formula  space group  case  theory  remark  substitutional energy [eV]
La5Rh2Ge  Fmmm  Ga-for-Ge substitution, 1 of 4 replaced  MACE-MPA-0 (machine-learned potential)  -  0.54
AgAl  R-3m  Sn-for-Al substitution (next to 3 Ag and 9 Al), 1 of 16 replaced  r²SCAN+SOC  doubtful: it includes the strain energy of another functional's geometry  0.90
Ni5Al3  Cmmm  Mn substituting for Ni (next to 4 Al and 8 Ni), 1 in 20  DFT (LDA)  doubtful: it includes the strain energy of another functional's geometry  1.06
SnH2F2  P21  In-for-Sn substitution, 1 of 6 replaced  HSE06+D3(BJ)  doubtful: it includes the strain energy of another functional's geometry  1.09
L21 VNi2Al  -  Hg-for-Al substitution, 1 of 8 replaced  vdW-DF-cx  doubtful: it includes the strain energy of another functional's geometry  1.67
serrabrancaite (H2MnPO5)  -  N-for-O substitution (next to 1 P), 1 of 20 replaced  DFT-PBEsol  not the ground state  3.84
NiAlGe  F-43m  Zn-for-Ni substitution, 1 of 8 replaced  DFT-PBEsol  -  1.48
BaRhPt2Ga4  R-3m  Pd-for-Rh substitution, 1 of 4 replaced  BEEF-vdW  -  0.06
Au7Zn  Fm-3m  Al-for-Zn substitution, 1 of 4 replaced  DFT-PBEsol  -  -0.45
β-GaS  -  Si-for-S substitution, 1 of 16 replaced  r²SCAN+D3(BJ)-ATM  -  3.85
MgPt6Pd  Fm-3m  Li substituting for Mg, 1 in 4  DFT-r2SCAN  doubtful  0.65
gamma-TiAl  P4/mmm  Ga-for-Al substitution, 1 of 16 replaced  DFT (LDA)  doubtful: it includes the strain energy of another functional's geometry  -0.23
Mo2Ir3Rh3  P-6m2  Fe substituting for Ir, 1 in 9  r²SCAN+rVV10  -  0.63
pyrite-type PbO2  -  Pt-for-Pb substitution, 1 of 8 replaced  vdW-DF3-opt2  doubtful: it includes the strain energy of another functional's geometry  1.06
SrAg2Si2  I4/mmm  Y substituting for Sr, 1 in 5  DFT-PBEsol  -  -0.54
La8Rh5Co  I-4  Mn-for-Rh substitution (site 1 of 2), 1 of 10 replaced  PET-OMat-S (machine-learned potential)  -  2.79
Hg2ZnS2Se  Cm  Sb substituting for S (site 4 of 4), 1 in 12  r²SCAN+SOC  doubtful: it includes the strain energy of another functional's geometry  2.14
V3SiC  Cmcm  P-for-C substitution, 1 of 6 replaced  AM05  doubtful: it includes the strain energy of another functional's geometry  1.74
SnGe5SSe5  Pm  P-for-Se substitution (site 5 of 5), 1 of 10 replaced  MACE-MPA-0 (machine-learned potential)  -  0.82
Zr3Ni  Cmcm  Cu-for-Ni substitution, 1 of 6 replaced  DFT-PBEsol  -  0.79
ordered In0.4Al0.6P  I-4m2  S-for-P substitution (next to 4 In), 1 of 25 replaced  DFT-HSE06  doubtful: it includes the strain energy of another functional's geometry  0.57
ZnAl2O4 spinel  Fd-3m  C-for-Zn substitution, 1 of 8 replaced  DFT-HSE06  doubtful: it includes the strain energy of another functional's geometry  7.48
Y2Ni2O7  Fd-3m  N substituting for O (next to 2 Ni), 1 in 28  vdW-DF  doubtful: it includes the strain energy of another functional's geometry  3.52
ordered MoS0.5Se0.5Te  -  Bi-for-Se substitution in a sheet, 1 of 6 replaced  MACE-MPA-0 (machine-learned potential)  -  1.72